DFT results

Cl4Cs2Sn [I4/mmm, tetragonal] by DFT-HSE06 -> computed VBM–CBM gap 2.0 eV
O3ScY [P6_3cm, hexagonal], temperature: 300 by DFT-HSE06 -> c-axis lattice thermal conductivity at 300 K from the Boltzmann transport equation with HSE06 10.44 W/m·K [measured: O3ScY (cubic sesquioxide, Ia-3): thermal conductivity 4.1 W/(m K) (single crystal, undoped)]
ordered Cd0.75Zn0.25S [I-42m, tetragonal] by r²SCAN, averaged at 300 K, over all directions -> average hole effective mass 0.87 m₀
Ag6Ge4P12SSi6(110) slab [I-43m, cubic] by DFT-r2SCAN (remark: may be polar) -> surface energy γ 0.8 J/m2
CaPb4Te5 [I4/m, tetragonal], temperature: 600, bands: hse06, carriers: holes, doping: 19 by AMSET without the carriers' screening of phonons (r²SCAN's bands fitted to HSE06's, with spin-orbit coupling) -> S (AMSET, p = 10¹⁹ cm⁻³, T = 600 K) 392 μV K⁻¹, AMSET-calculated p-type power factor maximized over carrier concentration at 600 K 24.6 μW/(cm K²), p-type PF_max (AMSET, best axis, 600 K) 25.3 μW/(cm K²), best-to-worst-axis S²σ ratio at 600 K from AMSET, at the hole concentration that maximises the best-axis S²σ 1.1, ZT_max (p-type, T = 600 K, κ_ph assumed) 0.97
CsHfO3Rb [Pnma, orthorhombic], temperature: 300 by DFT-HSE06 -> c-axis lattice thermal conductivity at 300 K from the Boltzmann transport equation with HSE06 0.72 W/m·K
O7SnTi3 [P-1, triclinic] by DFT-r2SCAN -> elastic shear modulus 72 GPa, Young modulus 184 GPa
Bi7Sm3 [Immm, orthorhombic] by r²SCAN+rVV10 -> cell volume per atom 31 Å³ per atom
Ca3Sc2S5 [R-3m] by r²SCAN, for the best-conducting or the mean polarisation (remark: above a zero of ε1 at 1.13 eV that is too damped to count) -> lowest plasmon resonance energy (max-conductivity or avg. polarization) 1.92 eV
CHf3MgN3 [Pm-3m, cubic] by DFT-r2SCAN -> cell volume per atom 12 Å³ per atom
BC4N4Rb [I4_1/a, tetragonal] by DFT-r2SCAN -> cell volume per atom 19 Å³ per atom
BaPd2O3 [I41/amd] by DFT-r2SCAN -> magnetic moment 0.0 μB per atom